Computed values

Compound & Space group & Case & Method & Surface energy γ [J/m2] \\
\hline
Ti2Se & Pnnm & (010) surface, ending in Ti over TiSe & DFT (r2SCAN) & 1.42 \\
Ba$_{3}$Ta$_{6}$Si$_{4}$O$_{26}$ & P-62m & (10-10)-oriented surface, outermost layer 2 O, subsurface Ba & DFT (r2SCAN) & 1.16 \\
SrMg$_{2}$P$_{2}$ & P-3m1 & (0001)-oriented surface, outermost layer Mg, subsurface P & DFT (r2SCAN) & 0.78 \\
CoAlSi & P2$_{1}$/m & (010)-oriented surface, outermost layer CoAlSi, subsurface CoAlSi & DFT (r2SCAN) & 1.70 \\